Q: What does revPBE give for ordered Hf$_{0.5}$Zr$_{2.5}$Ti$_{2}$Si$_{3}$ [Amm2] (+2% biaxial strain in the (001) plane)?
A: The density of states within about 0.4 eV of the Fermi level is 0.634 states/eV per atom.

Q: What does PW91 give for ScTaO$_{4}$ (scandium tantalate) [P-4m2]?
A: The hole mass (harmonic mean over directions) is 1.311 m_e.

Q: What does PBE give for LaMgSi [I4$_{1}$md] (remark: doubtful)?
A: The lowest optical phonon at the zone centre (negative if imaginary) is 83.93 cm⁻¹.

Task: estimate the PBEsol result for CsHClF [Ima2] (-0.5% biaxial strain in the (010) plane) (remark: without LO-TO splitting).
Answer: top optical phonon 2357 cm-1